Within HSE06-D3(BJ)//r2SCAN+rVV10, the etch step (*N)2(*NH)Si(NH2) + HCl(g) → (*N)(*NH)SiCl(NH2) + *NH (HCl breaking the Si-N back bond (to *N)) on NH₂/NH-terminated a-Si₃N₄ (4.3 NH₂ nm⁻², 4.3 NH nm⁻²) (initial d(Si-N) = 1.71, 1.71, 1.81, 1.85 Å at the reacting Si, 1.85 Å bond broken, cell area 1.16 nm²) (remark: its edge-sharing tetrahedra may be unusually reactive; one patch of a glass that a learned potential made; one site of one small amorphous model; the surface is metastable, as it has a lower form) is found to have a calculated band gap E_g of the thin slab after reaction (surface states included, any gas-phase product removed) of 4.64 eV, a vacuum-referenced energy of the slab's highest occupied state after reaction and desorption of any volatile product of -5.63 eV and a lowest unoccupied eigenvalue of the reacted slab, referenced to the vacuum level, with no gas-phase products present of -0.99 eV.

Within HSE06-D3(BJ)//r2SCAN+rVV10, the reaction Si-H* + Ti(OMe)4 → Si-Ti(OMe)3* + MeOH (ligand exchange on a hydrogen-ended surface) on H:Si(100)-2×1 with both atoms of every dimer singly terminated (A_cell = 1.18 nm²) (remark: its k-points omit Γ, so the gap may be too wide) is found to have a calculated initial band gap E_g of the thin slab with its surface states of 2.12 eV, a highest occupied level of the slab relative to the vacuum level before the reaction of -5.50 eV, an E_LUMO of the slab vs. vacuum (before the step) of -3.38 eV, a calculated thin-slab E_g at the TS including surface states of 2.11 eV, a calculated band gap of the thin slab after the reaction step (surface states included, any gas-phase product removed) of 2.13 eV and a vacuum-referenced highest occupied level of the reacted slab once any volatile product has desorbed of -4.82 eV.

The etch step Br2(g) → Br (on a further Br) + Br (on the site's neighbour Br and a further Br), with none of the surface's bonds parted (the first reaction of Br2 near the Ge-Ge back bond of (*Ge)3GeBr) on (111) surface of germanium with every outermost atom terminated by a single bromine atom (A_cell = 1.25 nm²) was studied in r2SCAN+rVV10 (remark: its k-points omit Γ, so the gap may be too wide), where its calculated energy gap E_g of the thin slab with its surface states prior to the reaction equals 1.31 eV, its calculated E_g of the thin slab at the TS, surface states included equals 0.65 eV and its calculated band gap of the thin slab with adsorbed products, including surface states equals 1.04 eV.

The reaction WF6 → WF5* + F* (dissociative adsorption) on bare a-InGaZnO₄ (A_cell = 1.16 nm²) was studied in r2SCAN+rVV10 (remark: one patch of a glass that a learned potential made; other bonds change too), where its calculated thin-slab E_g at the TS including surface states equals 1.94 eV.

The reaction O-H* + (O)2TaCl3* → (O)3TaCl2* + HCl (later ligand exchange; following O-H* + TaCl5 → O-TaCl4* + HCl and then O-H* + O-TaCl4* → (O)2TaCl3* + HCl; the grafted Ta is bonded to two O and one OH of the surface) on hydroxylated α-Al2O3(0001), with 15.3 bridging OH per nm² (1.37 nm² cell) was studied in HSE06-D3(BJ)//r2SCAN+rVV10, where its calculated initial band gap E_g of the thin slab with its surface states equals 4.89 eV, its highest occupied level of the slab relative to the vacuum level before the reaction equals -7.72 eV, its E_LUMO of the slab vs. vacuum (before the step) equals -2.83 eV, its calculated band gap of the thin slab after the reaction step (surface states included, any gas-phase product removed) equals 5.26 eV, its vacuum-referenced highest occupied level of the reacted slab once any volatile product has desorbed equals -7.68 eV and its lowest unoccupied eigenvalue of the final-state slab (E_vac = 0, any gas-phase product removed) equals -2.42 eV.

Within HSE06-D3(BJ)//r2SCAN+rVV10, a neutral Sc atom on Al's site in bare AlN(11-20) (A_cell = 1.07 nm²) (remark: its k-points omit Γ, so the gap may be too wide) is found to have a calculated slab band gap with Sc in the top atomic layer of 4.39 eV, an E_HOMO − E_vac of the slab with Sc in the top atomic layer of -6.07 eV, a vacuum-aligned LUMO of the slab with scandium in the top atomic layer of -1.68 eV, a calculated gap of the thin slab with its surface states with Sc in the second atomic layer of 4.70 eV, an E_HOMO of the slab with Sc in the second atomic layer, referenced to the vacuum level of -6.60 eV and a LUMO level of the slab with Sc one layer below the top atomic layer (vacuum level = 0) of -1.90 eV.

Within HSE06-D3(BJ)//r2SCAN+rVV10, the etch step *Ga + *NH2 + HF(g) → *Ga-F + NH3(g) (HF turning NH2 into NH3; once the site has reacted with 1 HF) on GaN(10-10), with one F on each top Ga and one H on each top N (0.99 nm² cell) is found to have a calculated energy gap E_g of the thin slab with its surface states prior to the reaction of 3.86 eV, a highest occupied level of the slab relative to the vacuum level before reaction of -8.99 eV, an energy of the lowest unoccupied state of the initial slab, referenced to vacuum of -5.13 eV, a calculated band gap E_g of the thin slab after reaction (surface states included, any gas-phase product removed) of 3.82 eV, a vacuum-referenced energy of the slab's highest occupied state after reaction and desorption of any volatile product of -8.96 eV and a lowest unoccupied eigenvalue of the reacted slab, referenced to the vacuum level, with no gas-phase products present of -5.14 eV.

Within HSE06-D3(BJ)//r2SCAN+rVV10, the etch step (*Si)SiH3 → *SiH + SiH2(g) (SiH2 leaving; once the site has reacted with 2 H2) on hydrogen-passivated Si₀.₅Ge₀.₅(100)-2×1 surface with a single H bonded to every dimer atom (at the Si initially bonded to H at 1.48, 1.49 and 1.49 Å and to Si at 2.35 Å, breaking its 1.48 Å and 2.35 Å bonds, 1.22 nm² cell) (remark: its k-points omit Γ, so the gap may be too wide; one random arrangement of the alloy) is found to have a calculated energy gap E_g of the thin slab with its surface states prior to the reaction of 2.21 eV, a highest occupied level of the slab relative to the vacuum level before reaction of -5.30 eV and an energy of the lowest unoccupied state of the initial slab, referenced to vacuum of -3.10 eV.

Within HSE06-D3(BJ)//r2SCAN+rVV10, the etch step *OH + *OH → *O + H2O(g) (H2O forming from OH and a neighbouring OH; once the site has reacted with 2 HCl) on pristine bixbyite Y₂O₃(111) (A_cell = 1.94 nm²) (remark: the initial surface may have a lower form) is found to have a calculated energy gap E_g of the thin slab with its surface states prior to the reaction of 4.38 eV, a highest occupied level of the slab relative to the vacuum level before reaction of -6.49 eV and an energy of the lowest unoccupied state of the initial slab, referenced to vacuum of -2.11 eV.

Within HSE06-D3(BJ)//r2SCAN+rVV10, the etch step HF(g) → F (on 1 Zr) + H (on 1 O) (HF splitting its H-F bond, starting over Zr and O) on monoclinic ZrO₂(001) surface bearing 7.5 bridging OH groups per nm² (A_cell = 1.07 nm²) is found to have a calculated energy gap E_g of the thin slab with its surface states prior to the reaction of 5.52 eV, a highest occupied level of the slab relative to the vacuum level before reaction of -7.86 eV, an energy of the lowest unoccupied state of the initial slab, referenced to vacuum of -2.35 eV and a calculated band gap of the thin slab with adsorbed products, including surface states of 5.48 eV.

The reaction H2O(g) + H* → OH* + H2(g) (exchange with a surface group; the molecule's H atom bonds to the surface group's H atom, and the rest of the molecule stays on the surface) at a surface Al atom on otherwise pristine AlN(11-20) surface (A_cell = 1.07 nm²) was studied in r2SCAN+rVV10 (remark: its k-points omit Γ, so the gap may be too wide; the saddle may be that of another motion), where its calculated thin-slab E_g at the TS including surface states equals 2.90 eV.

The reaction H2 → H* + H* (dissociative adsorption) on monolayer MoS2, with one top S in 16 missing (1.40 nm² cell) was studied in r2SCAN+rVV10 (remark: a much lower form of the product may exist; a structure isn't fully relaxed; its k-points omit Γ, so the gap may be too wide), where its calculated band gap of the thin slab after the reaction step (surface states included, any gas-phase product removed) equals 0.62 eV.

The reaction O-H* + SiMe(NMe2)3 → O-SiMe(NMe2)2* + HNMe2 (first ligand exchange) on non-crystalline SiO₂ bearing 4.1 surface OH groups per nm² (A_cell = 1.45 nm²) was studied in HSE06-D3(BJ)//r2SCAN+rVV10 (remark: one patch of a glass that a learned potential made), where its calculated initial band gap E_g of the thin slab with its surface states equals 7.32 eV, its highest occupied level of the slab relative to the vacuum level before the reaction equals -9.10 eV, its E_LUMO of the slab vs. vacuum (before the step) equals -1.78 eV, its calculated thin-slab E_g at the TS including surface states equals 4.94 eV, its calculated band gap of the thin slab after the reaction step (surface states included, any gas-phase product removed) equals 4.98 eV and its vacuum-referenced highest occupied level of the reacted slab once any volatile product has desorbed equals -6.23 eV.

Within HSE06-D3(BJ)//r2SCAN+rVV10, the etch step PF3(g) → F (on 2 Ga) + PF2 (on 1 Ga and 1 O), with the surface's Ga-O parted (PF3 breaking its P-F bond) on uncovered (010) surface of beta-phase Ga₂O₃ (A_cell = 1.37 nm²) (remark: the saddle covers only a later part of the step; the surface is metastable, as it has a lower form) is found to have a calculated E_g of the thin slab at the TS, surface states included of 3.08 eV.

A neutral Y atom on Al's site in 2×2 Al-adatom reconstruction of clean AlN(0001) (A_cell = 1.00 nm²) was studied in r2SCAN+rVV10 (remark: includes a rearrangement of the surface; its k-points omit Γ, so the gap may be too wide), where its calculated gap of the thin slab with its surface states (with Y in an adatom's place) equals 1.21 eV and its calculated gap of the thin slab with its surface states (with Y in the top atomic layer (a site that bears an adatom)) equals 1.06 eV.

A neutral S atom on Si's site in −3.0% biaxially strained Si(001)-2×1 with H termination (A_cell = 2.22 nm²) was studied in HSE06-D3(BJ)//r2SCAN+rVV10 (remark: a carrier lies partly on the slab's underside; includes a rearrangement of the surface; its k-points omit Γ, so the gap may be too wide), where its calculated slab band gap with S in the top atomic layer equals 1.37 eV, its E_HOMO − E_vac of the slab with S in the top atomic layer equals -5.02 eV, its vacuum-aligned LUMO of the slab with sulfur in the top atomic layer equals -3.65 eV, its calculated gap of the thin slab with its surface states with S in the second atomic layer equals 1.14 eV, its E_HOMO of the slab with S in the second atomic layer, referenced to the vacuum level equals -4.95 eV and its LUMO level of the slab with S one layer below the top atomic layer (vacuum level = 0) equals -3.81 eV.

The reaction Cl* + H* → HCl(g) (recombinative desorption) at two top atoms that face each other across a trough (Al-Cl and As-H) on otherwise pristine AlAs(110) surface (A_cell = 1.36 nm²) was studied in r2SCAN+rVV10 (remark: its k-points omit Γ, so the gap may be too wide), where its calculated initial band gap E_g of the thin slab with its surface states equals 1.79 eV and its calculated band gap of the thin slab after the reaction step (surface states included, any gas-phase product removed) equals 1.85 eV.

A neutral N atom on C's site in H-covered diamond(111) (A_cell = 0.88 nm²) was studied in HSE06-D3(BJ)//r2SCAN+rVV10 (remark: a carrier lies partly on the slab's underside; its k-points omit Γ, so the gap may be too wide), where its calculated gap of the thin slab with its surface states (with N in the top atomic layer, without that site's H) equals 3.47 eV, its highest occupied level of the slab (with N in the top atomic layer, without that site's H, relative to vacuum) equals -4.32 eV and its lowest unoccupied level of the slab (with N in the top atomic layer, without that site's H, relative to vacuum) equals -0.85 eV.

Within r2SCAN+rVV10, the etch step *InF4 + HCl(g) → *InF4-Cl + H (on 1 F) (HCl splitting its H-Cl bond) on fluorinated Ia-3 In₂O₃(111) carrying 10.1 F per square nanometre (A_cell = 1.78 nm²) (remark: one edge is a state of the slab's back; the surface has many forms, and lower ones may exist) is found to have a calculated energy gap E_g of the thin slab with its surface states prior to the reaction of 1.51 eV and a calculated E_g of the thin slab at the TS, surface states included of 1.52 eV.

The etch step COF2(g) → COF (on 1 Mg and 1 O) + F (on 2 Mg), with the surface's Mg-O parted (COF2 breaking its C-F bond) on bare (100)-oriented MgO substrate (A_cell = 1.41 nm²) was studied in HSE06-D3(BJ)//r2SCAN+rVV10 (remark: the saddle covers only a later part of the step; the saddle may be that of another motion), where its calculated E_g of the thin slab at the TS, surface states included equals 4.77 eV.

Within HSE06-D3(BJ)//r2SCAN+rVV10, the reaction As4(g) → As4* (adsorption of a growth species) on bare GaP(110) (A_cell = 1.25 nm²) (remark: its k-points omit Γ, so the gap may be too wide) is found to have a calculated gap of the thin slab with its surface states before adsorption of 2.34 eV, a HOMO energy of the slab before adsorption vs. vacuum of -6.03 eV, a lowest unoccupied state of the slab without the adsorbate, relative to E_vac of -3.69 eV, a calculated gap between the highest occupied and lowest unoccupied levels of the slab with the molecule adsorbed of 2.36 eV, an E_HOMO of the slab after adsorption, referenced to the vacuum level of -5.63 eV and a slab LUMO energy with the molecule adsorbed, vacuum-referenced of -3.28 eV.